First-principles data

Calculations on Al4 As1 P3 [Amm2, no. 38] with LDA yield a hole mass (harmonic mean over directions) of 0.317 m_e.